Simulation summary

Ca3Bi3As2PSe2S (P1, no. 1) was studied in CAM-B3LYP (remark: doubtful: it includes the strain energy of another functional's geometry), where its mixing energy relative to Ca3Bi3As2PS3 and Ca3Bi3As2PSe3 in the Cm structure equals 1.347 meV/atom.